| Crystal | Symmetry | Case | Method | Remark | Result |
|---|---|---|---|---|---|
| magnesium scandium nitride (MgSc₃N) | P1 | S_N (site 2 of 2), 1 in 6 | OFR2 | - | DOS near EF (about ±0.4 eV) 0.914 states/eV per atom |
| Co-Ir-In compound Co₃IrIn₈ | P422 | - | MACE-MPA-0 (machine-learned potential) | - | formation energy per atom -0.05 eV per atom |
| ZrSnS₃Se | Cm | Se_S× (site 1 of 3), 36-atom cell, from the pure elements | PET-OMAD-S+D3(BJ) (machine-learned potential) | - | defect formation energy 0.39 eV |
| Sr-Ni-Ga compound SrNiGa₃ | I4mm | (100) slab, 4.3 Å film | r2SCAN meta-GGA | - | work function φ 3.37 eV |
| Pd₂Te₂SeS | - | B_Se in a sheet, 1 in 4 | r2SCAN-L | doubtful | work function φ 6.11 eV |
| B6C | R-3m | As substituting for C, 1 in 8 | r2SCAN+D3(BJ)-ATM | - | energy of substitution 0.16 eV |
| Rb₅H₃Cl₂ | C2/m | V_Cl×, 30-atom cell, from the pure elements | PET-OMat-S (machine-learned potential) | - | defect formation energy 4.58 eV |
| copper indium aluminum oxide (Cu₂InAlO₄) | Pmma | Cu_In×, 32-atom cell | DD-PBE0 | doubtful | computed largest eigenvalue gap in the neighborhood of the Fermi level 1.510 eV; net spin magnetization integrated over the cell 0.500 μ_B; highest spin moment of any atom 0.712 μ_B |
| eta-Fe₅Si₃ | - | Mo_Fe (15-fold site), 1 in 20 | DFT (PBEsol) | - | DOS near EF (about ±0.4 eV) 0.899 states/eV per atom; spin polarization near the Fermi level -29.30 %; net spin magnetization integrated over the cell 25.95 μ_B; highest spin moment of any atom 1.831 μ_B |
| Ru-Pt-Al compound RuPt₂Al₄ | R3̄m | (112̄0) slab, 10.5 Å film | MS-PBEl | doubtful: it includes the strain energy of another functional's geometry | surface formation energy 1.88 J m⁻² |
| magnesium manganese silicide (MgMnSi) | P4/nmm | (100) slab, 5.7 Å film | HSE06 hybrid DFT | doubtful | work function φ 4.18 eV |
| Nb-Ni compound NbNi₃ | P6₃/mmc | (0001) slab, 4.3 Å film | HSE03 | doubtful: it includes the strain energy of another functional's geometry | surface formation energy 2.12 J m⁻² |